How well do first-principles methods describe Tc2Al3 (P-3m1)?

Density: lab: 6.022 g/cm³ (X-ray) | calculated: r2SCAN+rVV10 5.61 g/cm³; r2SCAN 5.58 g/cm³